crystal & space group & case & method & remark & result \\
\hline
(Al, Ta)-codoped t-Hf0.5Zr0.5O2 (P42/nmc) with dopants on 12.5% and 12.5% of cation sites, respectively & - & unstressed, disorder represented by a single Hf12Zr12Al4Ta4O64 quasirandom cell & r2SCAN+rVV10 & this method missed its lab check; the tetragonal cell is distorted, and is tetragonal only on average & direction-averaged clamped-strain static permittivity 25.8; ε_min^S (static, smallest principal value) 16.7; intermediate principal component of the static permittivity tensor (clamped) 26.8; highest principal component of the static clamped-strain permittivity 33.8 \\
C15 SrPt2 & - & structure optimized with r2SCAN & r2SCAN & - & ⟨vF⟩ 5.20 ×10⁵ m/s \\
LuAuAl & P-62m & r2SCAN structure & HSE06 & - & (ρ₀λ)_a, constant mean free path 22.4 ×10⁻¹⁶ Ω m²; product of bulk resistivity and electron mean free path for current along c, with constant mean free path 10.8 ×10⁻¹⁶ Ω m²; ρλ (constant λ, from direction-averaged σ) 16.5 ×10⁻¹⁶ Ω m² \\
4H-silicon carbide & - & phosphorus incorporated on the carbon sublattice adjacent to interstitial hydrogen, 4H polytype, charge +1, spin 1/2, on the hexagonal site of C, about Cs symmetry, nucleus: Si with 3 C at 1.85 Å and 1 P at 2.15 Å, 2.48 Å from the atom with the most spin, mean of 2 alike & PBEsol on HSE06 geometries & this charge is never the stable one; the isotropic part lacks core polarization & ²⁹Si isotropic hyperfine coupling constant -23.8 MHz; A_dip(²⁹Si) (A∥ = A_iso + 2A_dip) -2.72 MHz \\